Simulation summary

formula  case  method  remark  log10 of the Eyring rate per bond in s⁻¹ (80 °C, 1 mol/L of etchant)
Ga(OH)$_2$(H$_2$O)-PH$_2$ + H$_2$O$_2$ reaction in water (Ga–P bond oxidation, cluster model of GaP)  6 extra explicit H2O, [etchant] = 1 M, multistep oxidation pathway  r2SCAN-D4/SMD//B3LYP-D4  this method missed its lab check; the change with temperature is unreliable; the metal has fewer neighbors than in many solids, so may react far more easily than its film; the metal may hold too few waters; ωB97M-V's barriers on metals are below measured ones  4.3